Computed values

We ran PBE0 on a nearest-neighbor Mg_Hf–Hᵢ pair in monoclinic HfO₂ (P2₁/c) (remark: the host may rearrange around Mg_Hf–H_i(+1)) and found that its transition level above valence band (+1/-1) is 1.40 eV. When interstitial O in wolframite-type ScNbO4 (P2/c) is calculated with r²SCAN with HSE06 band edges, the transition level above valence band (+2/+1) is 0.96 eV, the transition level below conduction band (+2/+1) is 4.17 eV, the transition level above valence band (+1/0) is 1.28 eV, the transition level below conduction band (+1/0) is 3.85 eV, the transition level above valence band (0/-2) is 2.45 eV and the transition level below conduction band (0/-2) is 2.68 eV. We ran HSE on V_Al in monoclinic AlNbO₄ and found that its transition level above valence band (-2/-3) is 2.09 eV and its transition level below conduction band (-2/-3) is 2.58 eV. When Co_Sn in Mg₆SnO₈ (Fm3̄m) is calculated with r²SCAN with HSE06 band edges (remark: The perfect crystal gains by a distortion that a defect or a carrier set off in another calculation, so it is probably unstable at 0 K, and these numbers are for the undistorted form; Its formation energy is below zero at every Fermi level, so either the crystal takes up this defect in bulk, or a competing phase that would limit it isn't listed), the transition level above valence band (+1/0) is 0.96 eV, the transition level below conduction band (+1/0) is 4.61 eV, the transition level above valence band (0/-1) is 2.56 eV, the transition level below conduction band (0/-1) is 3.01 eV, the transition level above valence band (-1/-2) is 5.27 eV and the transition level below conduction band (-1/-2) is 0.30 eV. When O on Se's site in zinc-blende MgSe (F-43m) is calculated with r²SCAN+rVV10 with HSE06 band edges, the transition level above valence band (+1/0) is 0.32 eV and the transition level below conduction band (+1/0) is 3.34 eV. When B on N's site next to Be on B's site in h-BN (P63/mmc) is calculated with HSE (remark: B_N–Be_B(+3) may not be converged; B_N–Be_B(+1) may not be converged), the transition level above valence band (+3/+1) is 1.22 eV and the transition level below conduction band (+3/+1) is 4.33 eV. When a nearest-neighbor Si_Hf–Oᵢ pair in HfZrO₄ (Pc) (ordered alloy phase) is calculated with PBE0, the transition level above valence band (+2/0) is 1.64 eV and the transition level above valence band (0/-2) is 2.67 eV. When Zr_La in Ca₂LaNbO₆ (R3) is calculated with DD-RSH-CAM (remark: further charges may be stable), the transition level above valence band (+1/0) is 5.19 eV and the transition level below conduction band (+1/0) is 1.50 eV. When N on O's site in Ba2Y(CO3)2F3 (Pbcn) (site 8d at 0.2 0.12 0.86) is calculated with DD-RSH-CAM, the transition level above valence band (+1/0) is 2.82 eV, the transition level below conduction band (+1/0) is 7.31 eV, the transition level above valence band (0/-1) is 5.15 eV and the transition level below conduction band (0/-1) is 4.98 eV. When V_Ti in geikielite (MgTiO₃) (R3̄) is calculated with r²SCAN with HSE06 band edges, the transition level above valence band (-3/-4) is 2.74 eV and the transition level below conduction band (-3/-4) is 2.57 eV. We ran HSE on V_S in MgHgS₂ (P3m1) (1a position with (x, y, z) = (0, 0, 0.63)) and found that its transition level above valence band (+2/0) is 1.06 eV and its transition level below conduction band (+2/0) is 0.67 eV. We ran r²SCAN on a nearest-neighbor Al_Ge–V_O pair in hexagonal GeO₂ and found that its transition level above valence band (+1/0) is 2.50 eV and its transition level above valence band (0/-1) is 2.75 eV. We ran DD-RSH-CAM on V_Te in AgBiSnTe₃ (P2₁/m) (Wyckoff position 2e at (0.73, 0.25, 0.98)) (remark: further charges may be stable; By its imaginary polar vibration the perfect crystal would distort at 0 K, and these numbers are for the undistorted form) and found that its transition level above valence band (+2/0) is 0.55 eV and its transition level below conduction band (+2/0) is 0.21 eV. When Al_Hf in Cs₂HfF₆ (P3̄m1) is calculated with r²SCAN with HSE06 band edges (remark: further charges may be stable), the transition level above valence band (0/-1) is 3.89 eV and the transition level below conduction band (0/-1) is 5.68 eV. When Mn_Cu in La₂Cu₂O₂TeS (P4mm) is calculated with DD-RSH-CAM, the transition level above valence band (+1/0) is 2.15 eV and the transition level below conduction band (+1/0) is 0.43 eV. When interstitial H in TiAs2O7 (C2/c) is calculated with HSE, the transition level above valence band (+1/0) is 3.91 eV and the transition level below conduction band (+1/0) is 0.67 eV. When Cdᵢ in MgCd₃O₄ (Pmmm) is calculated with DD-RSH-CAM (remark: further charges may be stable), the transition level above valence band (+2/+1) is 2.07 eV, the transition level below conduction band (+2/+1) is 0.01 eV, the transition level above valence band (+1/0) is 2.08 eV and the transition level below conduction band (+1/0) is 0.00 eV. When O_Sb in Sr₃AlSb₃ (Cmce) (crystallographic site 8f, atomic coordinates (0, 0.21, 0.39)) is calculated with HSE, the transition level above valence band (+1/-1) is 0.89 eV and the transition level below conduction band (+1/-1) is 0.13 eV. We ran DD-RSH-CAM on Hᵢ in leiteite ZnAs₂O₄ and found that its transition level above valence band (+1/0) is 4.25 eV, its transition level below conduction band (+1/0) is 1.76 eV, its transition level above valence band (0/-1) is 4.47 eV and its transition level below conduction band (0/-1) is 1.55 eV. We ran r²SCAN on a nearest-neighbor B_Be–Hᵢ pair in α-BeO (remark: B_Be–H_i(-4) may not be converged) and found that its transition level above valence band (-2/-4) is 7.82 eV. We ran HSE on Si_Al in GaAlN₂ (Pmc2₁) and found that its transition level above valence band (+1/0) is 4.33 eV and its transition level below conduction band (+1/0) is 0.04 eV. We ran DD-RSH-CAM on Na_Ga in wurtzite GaN and found that its transition level above valence band (+1/0) is 1.14 eV, its transition level below conduction band (+1/0) is 2.49 eV, its transition level above valence band (0/-1) is 1.43 eV, its transition level below conduction band (0/-1) is 2.20 eV, its transition level above valence band (-1/-2) is 1.79 eV and its transition level below conduction band (-1/-2) is 1.84 eV. We ran PBE0 on a nearest-neighbor V_O–Hᵢ pair in ZrSiO₄ (I4₁/amd) and found that its transition level above valence band (-1/-2) is 5.96 eV and its transition level above valence band (-2/-3) is 6.56 eV. We ran HSE on Ag on Zn's site next to Cl on O's site in wurtzite ZnO (P63mc) and found that its transition level above valence band (+1/0) is 0.74 eV and its transition level below conduction band (+1/0) is 1.79 eV. We ran HSE on Co_Ge in Ca₂Ge₃O₈ (C2/m) (2a position with (x, y, z) = (0, 0, 0)) and found that its transition level above valence band (+1/0) is 0.09 eV, its transition level below conduction band (+1/0) is 4.97 eV, its transition level above valence band (0/-1) is 2.05 eV, its transition level below conduction band (0/-1) is 3.01 eV, its transition level above valence band (-1/-2) is 4.23 eV and its transition level below conduction band (-1/-2) is 0.83 eV. We ran DD-RSH-CAM on V_P in chalcopyrite CdGeP₂ and found that its transition level above valence band (+1/0) is 0.54 eV, its transition level below conduction band (+1/0) is 1.17 eV, its transition level above valence band (0/-1) is 0.73 eV and its transition level below conduction band (0/-1) is 0.98 eV. When S_As in Ba₃Si₂As₄ (C2/c) (crystallographic site 8f, atomic coordinates (0.24, 0.43, 0.25)) is calculated with HSE, the transition level above valence band (+1/0) is 1.31 eV and the transition level below conduction band (+1/0) is 0.02 eV. When F_O in 2H-YCuO₂ is calculated with r²SCAN with HSE06 band edges, the transition level above valence band (+1/0) is 2.52 eV, the transition level below conduction band (+1/0) is 1.43 eV, the transition level above valence band (0/-1) is 2.60 eV and the transition level below conduction band (0/-1) is 1.35 eV. We ran HSE on Al_Te in chalcopyrite CuAlTe₂ and found that its transition level above valence band (+1/0) is 0.47 eV, its transition level below conduction band (+1/0) is 1.79 eV, its transition level above valence band (0/-1) is 1.13 eV, its transition level below conduction band (0/-1) is 1.13 eV, its transition level above valence band (-1/-2) is 1.74 eV and its transition level below conduction band (-1/-2) is 0.53 eV. We ran HSE on Ba_K in K₃Cd₂SbO₆ (C2/m) (Wyckoff site 4g, x = 0, y = 0.32, z = 0) and found that its transition level above valence band (+1/0) is 3.28 eV and its transition level below conduction band (+1/0) is 0.05 eV. We ran HSE on Al_Zn in kesterite-type Cu₂ZnSnSe₄ and found that its transition level above valence band (+1/0) is 0.99 eV and its transition level below conduction band (+1/0) is 0.00 eV. We ran HSE on P_Si in Tb₃CuSiSe₇ (P6₃) (remark: further charges may be stable; 4f levels left out) and found that its transition level above valence band (+1/-1) is 1.74 eV and its transition level below conduction band (+1/-1) is 0.62 eV.